Calculated properties

Crystal & Case & Functional & Remark & Maximum zone-center phonon frequency (no LO-TO splitting) [cm^-1] & expt. \\
\hline
alpha-germanium telluride & biaxially strained by -0.8% in the (11-20) plane & r2SCAN meta-GGA & without LO-TO splitting & 156 & unstrained GeTe (rhombohedral, R3m): highest zone-centre phonon = 122 cm⁻¹ (A1 mode, Raman) \\